compound & symmetry & functional & bulk modulus [GPa] \\
\hline
Bi$_{3}$TeS$_{2}$ & #164 & r2SCAN+rVV10 & 33 \\
ScTaW2C4 & P63mc & PBEsol & 318 \\
La$_{2}$Sc$_{2}$SnSiO & #12 & r2SCAN & 77 \\
BeAl$_{2}$SiN$_{4}$ & #20 & r2SCAN & 208 \\
Li4Mg24Zn8Hf3O40 & P1 & r2SCAN & 158 \\
NaFe12Sb6 & P-31m & r2SCAN & 71 \\
CaY$_{2}$MgAl$_{2}$Hf$_{2}$O$_{12}$ & #122 & r2SCAN & 150 \\
Hf$_{3}$Ni$_{3}$As$_{4}$ & #220 & r2SCAN+rVV10 & 161 \\